{"formula": "Cs3TlNp3Se8", "sg": "R-3m", "xc": "r2SCAN+rVV10", "nearest neighbours (Np–Se) [Å]": 2.86, "nearest neighbours (Tl–Se) [Å]": 3.02, "nearest neighbours (Cs–Se) [Å]": 3.58}
{"formula": "ScNiRu2Ga4", "sg": "R-3m", "xc": "DFT-r2SCAN", "states at the Fermi level [per eV per atom]": 0.31}